{"compound": "Tl4ZrTe4", "space_group": "C2/m, No. 12", "system": "(110)-oriented surface, 16.2 Å thick layer", "method": "r²SCAN", "ionization energy [eV]": 4.74}
{"compound": "NbMo6", "space_group": "R-3, No. 148", "system": "(10-10)-oriented surface, 6.8 Å thick layer", "method": "r2SCAN+SOC", "average DOS within approximately ±0.2 eV of the Fermi level [states/eV per atom]": 0.979}
{"compound": "Ti2TaSn", "space_group": "P42/mmc", "system": "Hf substituting for Ti, 1 in 16", "method": "r2SCAN+rVV10", "remark": "doubtful: it includes the strain energy of another functional's geometry", "energy of substitution [eV]": 0.18}
{"compound": "CoGaGe", "space_group": "P4/nmm", "method": "LDA", "remark": "doubtful", "B_0 [GPa]": 135}
{"compound": "HfVS2Se2", "space_group": "Pm, No. 6", "method": "rVV10", "calculated band gap [eV]": 0.00}
{"compound": "Pt4GeSi", "space_group": "P4/mmm, No. 123", "system": "tin-on-germanium substitution, 1/4 substitution", "method": "r2SCAN+SOC", "average DOS within approximately ±0.4 eV of the Fermi level [states/eV per atom]": 0.274}
{"compound": "CdZn3Se2Te2", "space_group": "Cm, No. 8", "method": "HSE06", "calculated band gap [eV]": 1.50}
{"compound": "L12 trinickel silicide", "system": "gold-on-silicon substitution, with 11.1% gold", "method": "HSE06", "average DOS within approximately ±0.4 eV of the Fermi level [states/eV per atom]": 0.595}